DFT results

[r²SCAN+U] tetragonal CaZn3Fe8O16 [I-42d, No. 122]: maximum atomic magnetic moment μ_max = 3.99 Bohr magnetons, net magnetization = 0.00 T, energy of the lowest non-ferromagnetic order relative to the ferromagnetic state = -12 meV per magnetic atom
[r²SCAN] monoclinic Y2Re3Mn3Al2B2 [Cm, No. 8]: E_f = -0.29 eV atom⁻¹
[r²SCAN+rVV10] Zn2InCrS5 [Pc]: E_f = -0.91 eV atom⁻¹
[r²SCAN+rVV10] tetragonal AgAuTe [I4_122, No. 98]: theoretical density = 9.83 g cm⁻³, E_compound − E_competing phases = 56 meV atom⁻¹, crystal binding energy relative to isolated atoms = 3.19 eV atom⁻¹